Calculated properties

Formula; Symmetry; Theory; ΔHf [eV/atom]
LuY4In3; Cmcm; DFT-r2SCAN; -0.51
MgCdIn; I4_1/amd; DFT-r2SCAN; -0.08
Lu2PtI2; R-3m; r2SCAN+rVV10; -1.35
Be2AlAsSe2; Pmn2_1; DFT-r2SCAN; -0.79